formula, system, functional, smallest-magnitude principal value of the ¹³C hyperfine tensor [MHz], intermediate-magnitude principal value of the ¹³C hyperfine tensor [MHz], principal ¹³C hyperfine coupling constant of largest magnitude [MHz], core-polarization correction to the ¹³C Fermi-contact hyperfine coupling [MHz]
4H-carborundum, "Zn-on-Si substitution, 4H polytype, charge 0, spin 1, on the hexagonal site of Si, about Cs symmetry, nucleus: C with 4 Si at 1.89 to 1.90 Å, 5.43 Å from the atom with the most spin, mean of 2 alike", HSE06 hybrid DFT, 0.67, 0.78, 13.4, -4.74